Simulation summary

1. CHOH* → CH* + OH* on Co/Si-terminated CoSi2(110): harmonic transition-state theory on rev-vdW-DF2 (remark: this method missed its lab check on barriers) log10 k_fwd (s⁻¹) at 200 °C 6.3, log10 k_fwd (s⁻¹) at 300 °C 7.4, log10 k_fwd (s⁻¹) at 400 °C 8.2, log10 of the reverse rate constant in s⁻¹ at 300 °C, per site at unit coverages -4.2